First-principles data

| crystal | space group | case | functional | remark | theoretical electronic band gap [eV] | experiment |
|---|---|---|---|---|---|---|
| Li2Rb2SeTe | Imma, orthorhombic | - | mBEEF | - | 3.2 | - |
| AsInLi | P-3m1, trigonal | - | B1WC | - | 0.6 | - |
| low quartz (O2Si) | - | +2% biaxial strain in the (0001) plane, other dimensions held | HSE06 | - | 7.7 | unstrained O2Si (quartz, P3121): band gap = 9.0 eV (approximate) |
| HfSnPt2Se8 | P2/m | +1.2% uniaxial strain along [100] | r²SCAN+D3(BJ) | - | 0.4 | - |
| Cu5Si | R32, rhombohedral | on the lattice of Cu5Ge | HSE06 | - | 0.0 | - |
| LiAlS2 | P-3m1 | - | HSE06 | - | 3.7 | - |
| Sr2ScLaIr | P4/mmm | - | WC | - | 0.0 | - |
| Cr2In3NiO6 | C2/m, monoclinic | - | PBEsol+DMFT | not the ground state | 0.0 | - |
| Al5InP6 | R3, rhombohedral | on the lattice of InGa5P6 | v2-sregTM | - | 2.0 | - |
| Sr2La2O2Te3 | C2/m | - | HSE06 | - | 1.7 | - |
| chalcopyrite As2CdSi | - | +2% biaxial strain in the (100) plane | PBEsol | - | 0.5 | unstrained As2CdSi (I-42d): band gap = 1.52 eV |
| NbRu6Si4W | I4/mmm, tetragonal | -0.5% uniaxial strain along [001] | HISS | - | 0.0 | - |
| HfO4Ta2 | I4_1/amd, tetragonal | - | HSE06 | - | 0.0 | - |
| ordered Ti0.5Hf0.5Zn2 | F-43m, cubic | - | HSE06 | - | 0.0 | - |
| Cu7Ni | Fm-3m, cubic | - | r2SCAN | - | 0.0 | - |
| CdSe3TeZn3 | R3m, rhombohedral | - | GW (G0W0@r²SCAN) | - | 1.7 | - |